Q: What does r2SCAN give for Ba2MnPt4Sb3 (space group P-4m2)?
A: The D(EF) with spin-orbit interaction is 0.43 per eV per atom.

Q: What does r²SCAN+U give for CsV2WO8 (space group P-3m1)?
A: The on-site magnetic moment m_V is 0.20 Bohr magnetons and the on-site magnetic moment m_W is 0.32 Bohr magnetons.

Q: What does r²SCAN shifted to the HSE06 gap give for skutterudite Co2Ge3S3 (space group R-3)?
A: The index of refraction at 589 nm for light polarized perpendicular to the c-axis is 4.64 and the refractive index n in the crystallographic c direction at λ = 589 nm is 4.72.

Task: estimate the r2SCAN result for Zr2Ru6C (space group Fm-3m).
Answer: interband ε2 at 3 eV 33 and interband ε2 at 5 eV 12